DFT results

HSE06 predicts that triclinic C17H14O3S2 (P-1) has a theoretical band gap of 3.65 eV.
HSE06 gives hexagonal LuZn3N3 (P6_3/mmc) a theoretical band gap of 1.70 eV.
r2SCAN gives orthorhombic La4Ir3Ga (Pmm2) a theoretical band gap of 0.00 eV.
r2SCAN gives SrAu6Ga4 (P-6m2) a theoretical band gap of 0.00 eV.